single H2O molecule on suspended graphene with one H-terminated nanopore (one six-atom ring missing, one H on each of 6 rim atoms) / transition-state theory on HSE06-D3(BJ) on r²SCAN+rVV10 geometries (remark: not checked against measurements; rough, by a factor of ten or more; no tunnelling) / log₁₀ of the per-pore translocation rate in s⁻¹ from gas at 25 °C and 1 bar: -14.8 / log₁₀ of the per-pore translocation rate in s⁻¹ from gas at 400 °C and 1 bar: -3.8